According to r2SCAN meta-GGA, Cr3AgO8 in C2/m has a net magnetization of 0.25 μB/atom.

According to HSE06 hybrid DFT, AgMnTiS4 in Imma ((001) plane strained biaxially by -3%) has a net magnetization of 0.00 μB/atom.

At the SCAN level, manganese sulfide in P6_3mc (remark: not the ground state) shows a net magnetization of 2.50 μB/atom.

At the DFT-LDA level, Tl2MnFCl3 in Immm (remark: not the ground state) shows a net magnetization of 0.71 μB/atom.

At the mBEEF level, Zr5FeZn4 in P4/mmm shows a net magnetization of 0.04 μB/atom.

According to SCAN, Cr3Al4 in I4/mmm has a net magnetization of 0.29 μB/atom.

According to BEEF-vdW, Co3Pt in I4/mmm (-3% strain applied along the [001] axis) has a net magnetization of 1.38 μB/atom.

According to MS1, YFeB in P4/nmm ((001) plane strained biaxially by +1%) (remark: doubtful: it relaxed to a cell whose proportions differ from the given one's by over 8%) has a net magnetization of 0.53 μB/atom.

According to rVV10, VMo2Se2Te4 in P3m1 has a net magnetization of 0.11 μB/atom.

At the BLYP level, YbMnSb2 in P4/nmm (AFM ↑↓↑↓) (remark: 4f moments left out) shows a net magnetization of 0.00 μB/atom.

According to OFR2, VFe2 in I4/mmm (remark: doubtful) has a net magnetization of 1.08 μB/atom.

At the DFT-LDA level, CoCuAuNi2 in P4mm ((001) plane strained biaxially by +0.8%) shows a net magnetization of 0.49 μB/atom.

At the MS-PBEl level, Ca6CrSO7 in F-43m shows a net magnetization of 0.13 μB/atom.

According to HSE06 hybrid DFT, SrNiPt3S5O3 in Cm has a net magnetization of 0.15 μB/atom.

According to HSE06 hybrid DFT, Rh2MnIn in P4/mmm (collinear up-up-down state) has a net magnetization of 0.37 μB/atom.

At the DFT-LDA level, Ba2PtNiSb2 in P-6m2 shows a net magnetization of 0.00 μB/atom.

At the BEEF-vdW level, Pd3CoPtNi5 in Pm shows a net magnetization of 0.64 μB/atom.

According to r2SCAN meta-GGA, PtRhCo8 in P4/m (+3% biaxial strain in the (001) plane, other dimensions held) has a net magnetization of 1.70 μB/atom.

According to DFT (PBEsol), K2MnGeF6 in R-3 (spins 120° spiral) has a net magnetization of 0.00 μB/atom.

According to r2SCAN meta-GGA, RbCaVI2Cl4 in C2 (AFM, alternating (001) planes) has a net magnetization of 0.00 μB/atom.

At the MVS level, La2MnZnAs2S2 in P-4m2 (+0.5% biaxial strain in the (100) plane) shows a net magnetization of 0.00 μB/atom.

At the DFT (PBEsol) level, Sc3MnPd4 in P4/mmm shows a net magnetization of 0.37 μB/atom.

At the HSE06 hybrid DFT level, YCo in P63/mmc (on the lattice of YRu) shows a net magnetization of 0.33 μB/atom. Experimentally, YCo (amorphous) has a saturation moment per atom of 0.3 μB (film, 4.2 K).

According to DFT (PBEsol), PuOs2 in P6_3/mmc (shear strain of +1.5% between the [1-100] and [11-20] directions) has a net magnetization of 1.47 μB/atom.